Task: estimate the r2SCAN meta-GGA result for AlPdRuSc (No. 47).
Answer: wavelength of the dip in reflectivity 400 nm and R_min at the reflectivity dip 42 %